First-principles data

Compound; Symmetry; Functional; Remark; Result
V2O5; C2/m, #12; r2SCAN+rVV10; -; energy above competing phases 151 meV/atom
ScAlSiO5; P21/c, #14; r²SCAN; -; "energy above competing phases 57 meV/atom; cohesive energy 6.65 eV/atom"
Sr2HfZn; Pmma, #51; r²SCAN; -; "energy above competing phases 2 meV/atom; states at Fermi level 0.62 per eV per atom"
Fe3Rh4In; P4/mmm, #123; r²SCAN; -; "energy above competing phases 20 meV/atom; cohesive energy 5.06 eV/atom; states at Fermi level 0.70 per eV per atom"
CuTiSbS4; I-42d; r2SCAN+rVV10; -; "energy above competing phases 12 meV/atom; cohesive energy 4.29 eV/atom"
NiTiSiO5; Pnma, #62; r2SCAN+U; -; energy above competing phases -8 meV/atom
Ir2VO7; P21/c, #14; r2SCAN+rVV10; -; "energy above competing phases 29 meV/atom; cohesive energy 5.45 eV/atom; states at Fermi level 0.35 per eV per atom"
Ta30Ir7Cu3; Pmmm, #47; r²SCAN; with spin-orbit coupling; energy above competing phases 41 meV/atom
Sr3Nb2As4; C2/m, #12; r²SCAN; -; "energy above competing phases 118 meV/atom; states at Fermi level 0.34 per eV per atom"
GaZr3N5; Cm, #8; r²SCAN; -; "energy above competing phases 59 meV/atom; cohesive energy 6.36 eV/atom"
AgCuRhTiO4; Pm, #6; r2SCAN+U; -; "energy above competing phases 73 meV/atom; states at Fermi level 0.10 per eV per atom"
Na2TcPb; P-6m2; r²SCAN; -; "energy above competing phases 70 meV/atom; cohesive energy 2.92 eV/atom; states at Fermi level 0.54 per eV per atom"